{"compound": "(11-20)-oriented ordered Ga0.5Al0.5Bi surface", "space_group": "R3m", "system": "t_film = 4.5 Å", "method": "DFT (LDA)", "ionization potential [eV]": 4.6}
{"compound": "Nb4NiP", "space_group": "P4/mcc", "system": "neutral O_i, relative to the pure elements, supercell of 24 atoms", "method": "DFT (r2SCAN)", "defect formation energy [eV]": -2.2}
{"compound": "IrRh2Pt", "space_group": "R-3m", "system": "(11-20) surface, 4.1 Å film", "method": "MS0", "remark": "doubtful: it includes the strain energy of another functional's geometry", "E_surf [J/m^2]": 2.8}
{"compound": "(001)-oriented YRuSn2 surface", "space_group": "Cmcm", "system": "t_film = 11.0 Å", "method": "DFT (r2SCAN)", "average nearest-neighbour interatomic distance [Å]": 2.755, "film thickness measured between the outermost atomic centers [Å]": 10.36, "smallest interatomic separation [Å]": 2.637}
{"compound": "(10-10)-oriented MgRh2 surface", "space_group": "P6_3/mmc", "system": "t_film = 13.2 Å", "method": "rev-vdW-DF2", "remark": "doubtful: it includes the strain energy of another functional's geometry", "E_surf [J/m^2]": 1.8}
{"compound": "(110)-oriented HfRuFeGa surface", "space_group": "F-43m", "system": "t_film = 4.3 Å", "method": "HISS", "computed E_gap [eV]": 0.0}
{"compound": "Sn2PtS6", "space_group": "C2/m", "system": "2D slab, 2-layer", "method": "GAM", "EA [eV]": 4.8}
{"compound": "CsYCdBr6", "space_group": "P312", "system": "neutral Cs_i, supercell size: 27 atoms", "method": "DFT (LDA)", "cell spin magnetic moment [μ_B]": 0.933, "max. atomic spin moment ms [μ_B]": 0.281}
{"compound": "(100)-oriented ThPt2 surface", "space_group": "I4/mmm", "system": "t_film = 8.3 Å", "method": "DFT-PBEsol", "E_surf [J/m^2]": 1.8}
{"compound": "YNbSn", "space_group": "P4/nmm", "system": "neutral Nb_Y, relative to the pure elements, supercell of 24 atoms", "method": "PET-OMat-S (machine-learned potential)", "defect formation energy [eV]": 1.7}
{"compound": "CuAl3", "space_group": "I4/mmm", "system": "Ga substituting for Al (site 1 of 2), 1 in 24", "method": "DFT (r2SCAN)", "cell parameter a [Å]": 3.892, "unit cell dimension c [Å]": 7.773, "avg. dopant–NN distance (12 neighbors) [Å]": 2.766, "relative change in volume per atom [%]": 0.020}
{"compound": "Cs2NaTiCl6", "space_group": "Fm-3m", "method": "PET-OMat-S (machine-learned potential)", "G_Hill [GPa]": 11.01, "VRH Young's modulus [GPa]": 27.91, "elastic constant C11 [GPa]": 35.56, "elastic constant C12 [GPa]": 12.16, "elastic constant C44 [GPa]": 10.58, "polycrystalline Poisson's ratio ν (Hill average)": 0.267}
{"compound": "ordered CdS0.75Te0.25", "space_group": "Cm", "method": "DFT (r2SCAN)", "cell parameter a [Å]": 15.78, "b [Å]": 4.288, "unit cell dimension c [Å]": 7.388}
{"compound": "Ga4TeSe3", "space_group": "P63mc", "method": "rev-vdW-DF2", "formation energy from the elements [eV atom⁻¹]": -0.5}
{"compound": "Li4BaAs2", "space_group": "R-3m", "system": "Si_As, 1-in-14 replacement", "method": "hybrid DFT (HSE06)", "computed max. energy gap near EF [eV]": 0.732, "computed HOMO-LUMO gap [eV]": 0.000, "cell spin magnetic moment [μ_B]": 1, "max. atomic spin moment ms [μ_B]": 0.286}
{"compound": "(110)-oriented HgSnBi2 surface", "space_group": "Fm-3m", "system": "t_film = 5.4 Å", "method": "r2SCAN+SOC", "remark": "doubtful", "DOS within ~0.2 eV of EF [states/eV per atom]": 0.403}